Calculated properties

According to HSE06-D3//r²SCAN+rVV10, N₂O on bare beta-Ga₂O₃(010) (molecularly adsorbed at 0.73 per nm²) (remark: the surface is metastable, as it has a lower form) has an adsorption energy (negative if bound) of -0.60 eV.
According to rev-vdW-DF2, cymene adsorbed on Ru(10-15) (cymene: p-cymene) (remark: this method missed its lab check) has an adsorption energy (negative if bound) of -2.90 eV and a formation energy (against CH4(g) and H2(g)) of 5.72 eV.
At the vdW-DF2 level, Hf(NMe2)4 adsorbed on bare θ-TaN(0001), ending in Ta (molecularly adsorbed at 1.12 per nm²) (remark: the same calculation in r2SCAN+rVV10 missed its lab check; the surface is metastable, as it has a lower form; at best metastable, as a reacted form is lower in r2SCAN+rVV10) shows an adsorption energy (negative if bound) of -2.08 eV.
According to ωB97M-V//r²SCAN+rVV10, Si2H6 adsorbed on Ge(100)-(2×1), with one H on each dimer atom (coverage 0.78 per nm², intact) (remark: not checked against measurements) has an adsorption energy (negative if bound) of -0.51 eV.
At the RPA+rSE@PBEsol//r²SCAN+rVV10 level, a freestanding MoS₂ monolayer with adsorbed CO (molecularly adsorbed at 0.72 per nm²) (remark: not checked against measurements) shows an adsorption energy (negative if bound) of -0.09 eV.
According to r²SCAN+rVV10, O₃ adsorbed on amorphous SiO₂ (F: 4.1 nm⁻²) (molecularly adsorbed at 0.69 per nm²) (remark: not checked against measurements; one small patch, and a learned potential made the glass; the surface is metastable, as it has a lower form) has an adsorption energy (negative if bound) of -0.38 eV.
According to RPBE-D3//r²SCAN+rVV10, SF6 adsorbed on chlorinated rutile TiO2(110), with 2.6 terminal Cl and 2.6 bridging Cl per nm² (coverage 0.87 per nm², intact) (remark: not checked against measurements; depends on the slab's thickness) has an adsorption energy (negative if bound) of -0.24 eV.
According to ωB97M-V//r²SCAN+rVV10, SiH₃(NiPr₂) on Si(111) whose top Si atoms each carry one CH₃ (molecularly adsorbed at 0.87 per nm²) (remark: not checked against measurements) has an adsorption energy (negative if bound) of -0.49 eV.
At the RPBE-D3//r²SCAN+rVV10 level, BCl₃/H:4H-SiC(0001), with each top-layer Si bonded to a single H (molecularly adsorbed at 1.02 per nm²) (remark: not checked against measurements) shows an adsorption energy (negative if bound) of -0.27 eV.
At the rev-vdW-DF2//r²SCAN+rVV10 level, adsorption system of CF₃ on hydroxylated ZrO₂(1̄11) (monoclinic phase), 4.5 bridging OH nm^-2 (molecularly adsorbed at 0.75 per nm²) (remark: not checked against measurements; the gap nearly closes, so it's sensitive to the cell and method; a bond of the surface opens) shows an adsorption energy (negative if bound) of -1.14 eV.
At the ωB97M-V//r²SCAN+rVV10 level, Zr(NMe2)4 adsorbed on amorphous Si3N4 with 4.3 NH2 and 4.3 NH per nm² (molecularly adsorbed at 0.86 per nm²) (remark: not checked against measurements; partly dissociated, with a bond stretched by over 18%; one small patch, and a learned potential made the glass; the surface is metastable, as it has a lower form; a bond of the surface opens) shows an adsorption energy (negative if bound) of -1.83 eV.
At the r²SCAN+rVV10 level, B₂H₆ adsorbed on W(110)-(2×1)-O with 0.5 ML O in threefold hollows (molecularly adsorbed at 0.88 per nm²) (remark: not checked against measurements; at best metastable, as a reacted form is lower in r2SCAN+rVV10) shows an adsorption energy (negative if bound) of -0.40 eV.
According to r²SCAN+rVV10, HfCl₄ on the bare surface of amorphous HfO₂ (molecularly adsorbed at 0.84 per nm²) (remark: not checked against measurements; partly dissociated, with a bond stretched by over 18%; one small patch, and a learned potential made the glass; at best metastable, as a reacted form is lower in r2SCAN+rVV10) has an adsorption energy (negative if bound) of -3.71 eV.
According to rev-vdW-DF2, Fe(CO)₅ on clean Cu(111) (molecularly adsorbed at 1.14 per nm²) (remark: the same calculation in r2SCAN+rVV10 missed its lab check; at best metastable, as a reacted form is lower in r2SCAN+rVV10) has an adsorption energy (negative if bound) of -0.36 eV.
According to ωB97M-V//r²SCAN+rVV10, Ti(NMe2)4 adsorbed on Si0.5Ge0.5(100)-(2×1), with one H on each dimer atom (coverage 0.82 per nm², intact) (remark: not checked against measurements; one random arrangement of the alloy) has an adsorption energy (negative if bound) of -0.77 eV.
At the RPBE//rev-vdW-DF2 level, CO adsorbed on Rh(111) already carrying 4.0 O adatoms per square nanometre (periodic surface cell of 1.01 square nanometres) (remark: the same calculation in rev-vdW-DF2 missed its lab check on clean surfaces; the search may have missed a lower arrangement of the layer) shows an adsorption energy (negative if bound) of -1.48 eV and a change in adsorption energy from the clean surface (positive if weaker) of 0.10 eV.
According to HSE06-D3//r²SCAN+rVV10, SiCl₄ on the α-Al₂O₃(11̄02) facet, hydroxylated with 4.1 terminal and 4.1 bridging OH per nm² (molecularly adsorbed at 0.82 per nm²) (remark: not checked against measurements; at best metastable, as a reacted form is lower in r2SCAN+rVV10) has an adsorption energy (negative if bound) of -1.35 eV.
At the RPBE-D3//r²SCAN+rVV10 level, Hf(OMe)4 adsorbed on amorphous Si2N2O with 1.7 NH2, 3.4 OH and 3.4 NH per nm² (molecularly adsorbed at 0.85 per nm²) (remark: not checked against measurements; one small patch, and a learned potential made the glass; counts from the monomer, though the vapour can be largely dimers; the surface is metastable, as it has a lower form) shows an adsorption energy (negative if bound) of -1.33 eV.
According to RPBE//rev-vdW-DF2, CH₃CHCH₂/Mo(111) (remark: the same calculation in rev-vdW-DF2 missed its lab check) has an adsorption energy (negative if bound) of -0.54 eV and a formation energy (against CH4(g) and H2(g)) of 2.50 eV.
At the RPBE//rev-vdW-DF2 level, Mo(CO)₆ on Si-terminated tetragonal MoSi₂(112) with 15.7 preadsorbed Si atoms/nm² (periodic surface cell of 1.65 square nanometres) (remark: the same calculation in rev-vdW-DF2 missed its lab check on clean surfaces; the surface itself rearranges; the layer rearranges into a lower form than its reference; the search may have missed a lower arrangement of the layer; the layer is metastable) shows an adsorption energy (negative if bound) of -0.46 eV.
According to r²SCAN+rVV10, ZnEt2 adsorbed on bare RuAl(110) (coverage 1.00 per nm², intact) (remark: this method missed its lab check; at best metastable, as a reacted form is lower in r2SCAN+rVV10) has an adsorption energy (negative if bound) of -2.10 eV.
According to rev-vdW-DF2//r²SCAN+rVV10, SiH4 adsorbed on hydroxylated wurtzite ZnO(0001), with 5.6 bridging OH per nm² (coverage 0.92 per nm², intact) (remark: not checked against measurements; the slab has an unscreened polarization field; at best metastable, as a reacted form is lower in r2SCAN+rVV10; a bond of the surface opens) has an adsorption energy (negative if bound) of -0.65 eV.
According to optB88-vdW//rev-vdW-DF2, ScCl₃* on Al/Sc-terminated Al₃Sc(111) (remark: the same calculation in rev-vdW-DF2 missed its lab check) has an adsorption energy (negative if bound) of -3.06 eV and a formation energy (against Sc(s), HCl(g) and H2(g)) of -7.59 eV.
According to vdW-DF2, F adatom on clean RuO₂(110) (coverage of 0.85 nm⁻²) (remark: the same calculation in r2SCAN+rVV10 missed its lab check) has an adsorption energy (negative if bound) of -3.81 eV and an adsorption energy (against half a free F2 molecule) of -2.90 eV.